First-principles data

Ba4Al4Ge3Si (P63/mmc) by isotropic Eliashberg theory in r²SCAN => isotropic Migdal–Eliashberg critical temperature 5.6 K
C3 Nb2 Zr1 (No. 71) by isotropic Eliashberg theory in r²SCAN => isotropic Migdal–Eliashberg critical temperature 9.2 K
Sc1 Tc4 Zr1 (No. 186) by isotropic Eliashberg theory in PBEsol => isotropic Migdal–Eliashberg critical temperature 11.9 K
Al3 Ca3 Si5 Sr1 (No. 156) by isotropic Eliashberg theory in r²SCAN => isotropic Migdal–Eliashberg critical temperature 2.3 K